Computed values

Within DFT-PBEsol, ZnPtCoTi in #119 is found to have a lattice constant a of 4.232 Å, a lattice constant c of 5.969 Å, a density of 11.41 g/cm³ and a mean distance to the nearest neighbour of 2.589 Å.

Within DFT (r2SCAN), Ge$_{3}$Si$_{3}$N$_{8}$ in #146 ([0001] axis strained uniaxially by +3%) is found to have a volume of 10.6 Å³ per atom.

CuFeTa$_{2}$ in #123 (same cell size and shape as Hf$_{2}$FeCu) was studied in DFT (r2SCAN), where its elastic constant C13 equals 121.3 GPa, its elastic constant C33 equals 145.4 GPa, its elastic constant C44 equals 47.80 GPa, its largest spin moment on one atom equals 1.890 μB, its Poisson's ratio (Hill average) equals 0.382 and its longitudinal speed of sound in a polycrystal equals 3.804 km/s.

Ga$_{8}$TeSe$_{4}$S$_{3}$ in #156 ((0001) biaxial strain, ε = -2.4%) was studied in evGW0@r2SCAN, where its theoretical band gap equals 1.05 eV.

Within AK13, beta-SnSe is found to have an electron effective mass of 0.23 electron masses.

MoW$_{2}$Ge$_{2}$Si$_{4}$ in #42 (applied [001]–[100] shear of +3%) was studied in rev-vdW-DF2, where its density of states within about 0.2 eV of the Fermi level equals 0.156 states/eV per atom, its energy relative to the unstrained cell equals 5.306 meV/atom and its shear stress equals 3.922 GPa.

Within rev-vdW-DF2, PdO$_{2}$F$_{5}$ in #1 is found to have a volume of 12.6 Å³ per atom.

PtSnS$_{2}$Te$_{2}$ in #44 ([010] axis strained uniaxially by +2%) was studied in PET-OMAD-S (machine-learned potential), where its volume equals 25.7 Å³ per atom.

Within DFT-PBEsol, Sn$_{2}$Mg$_{2}$P$_{3}$Sb in #5 is found to have a hole mass (harmonic mean over directions) of 0.190 m_e.

fluorite-type Al$_{2}$Au ((111) biaxial strain, ε = -2%) was studied in DFT (LDA), where its density of states within about 0.2 eV of the Fermi level equals 0.294 states/eV per atom, its mean Fermi velocity equals 10.64 10⁵ m/s, its energy relative to the unstrained cell equals 8.055 meV/atom and its mean in-plane stress, positive in tension equals -3.872 GPa.

NaHg2GaSe3S in Cm (on the lattice of AgHg2GaSe3S) was studied in hybrid DFT (HSE06), where its theoretical band gap equals 1.41 eV.

Within hybrid DFT (HSE06), CoTi in #62 is found to have a volume of 12.9 Å³ per atom.